DFT (r2SCAN) predicts that tetragonal EuCuF4 in I4/mcm has a mass density of 5.84 g/cc, a cohesive energy per atom of 4.71 eV/atom and an electronic DOS g(EF) of 0.95 per eV per atom.
DFT (PBEsol) predicts that Sc6FeZn2 in I4/mmm has a mass density of 4.35 g/cc and an electronic DOS g(EF) of 1.09 per eV per atom.
r2SCAN+U predicts that cubic CoScAc2O6 in Fm-3m has a mass density of 8.72 g/cc and a formation energy with respect to competing phases of -8 meV per atom.
DFT (r2SCAN) predicts that rhombohedral Cu11S8 in R3m (spin-paired calculation) has a mass density of 5.24 g/cc, a cohesive energy per atom of 3.73 eV/atom and an electronic DOS g(EF) of 0.616 per eV per atom.
DFT (r2SCAN) gives monoclinic BeB2C4 in Cm a mass density of 2.30 g/cc, a formation energy with respect to competing phases of 99 meV per atom and a cohesive energy per atom of 6.67 eV/atom.
DFT (r2SCAN) predicts that rhombohedral CsK2RhF6 in R3m has a mass density of 3.92 g/cc and a cohesive energy per atom of 3.94 eV/atom.
r2SCAN+U predicts that trigonal NaCdMoF6 in P-31c has a mass density of 4.45 g/cc and a formation energy with respect to competing phases of 35 meV per atom.
DFT (r2SCAN) predicts that Ca2CrOsO6 in R-3 has a mass density of 6.22 g/cc, a formation energy with respect to competing phases of 19 meV per atom and a cohesive energy per atom of 5.70 eV/atom.
DFT (PBE) gives trigonal Si8C5N4 in P31m a mass density of 3.13 g/cc, a formation energy with respect to competing phases of 57 meV per atom and a cohesive energy per atom of 6.20 eV/atom.
DFT (r2SCAN) predicts that rhombohedral Cs2Ru2O9 in R-3m has a mass density of 3.85 g/cc, a formation energy with respect to competing phases of 194 meV per atom and a cohesive energy per atom of 3.99 eV/atom.
r2SCAN+U predicts that monoclinic MnCrO4 in P21/c has a mass density of 5.05 g/cc and a formation energy with respect to competing phases of 15 meV per atom.
DFT (PBE) gives grattarolaite (Fe3O3(PO4)) in R3m a mass density of 3.97 g/cc and a cohesive energy per atom of 5.21 eV/atom. As measured, Fe3O3(PO4) (R3m) has a density of 4.06 g/cm³ (single crystal, 298 K, X-ray diffraction).
DFT (r2SCAN) gives orthorhombic CaCuO2 in Cmcm a mass density of 4.52 g/cc, a formation energy with respect to competing phases of 18 meV per atom and a cohesive energy per atom of 4.91 eV/atom.
DFT (PBE) gives orthorhombic Mn2OS in Pmc21 a mass density of 4.13 g/cc, a formation energy with respect to competing phases of 15 meV per atom and a cohesive energy per atom of 4.50 eV/atom.
r2SCAN+rVV10 predicts that tetragonal Cs2Ag3InTe4 in P42/mcm has a mass density of 6.15 g/cc and a cohesive energy per atom of 3.02 eV/atom.
r2SCAN+rVV10 predicts that PBr3 in Pnma has a mass density of 3.56 g/cc, a formation energy with respect to competing phases of -55 meV per atom and a cohesive energy per atom of 2.39 eV/atom. Experimentally, it has a density of 3.47 g/cm³ (from unit cell).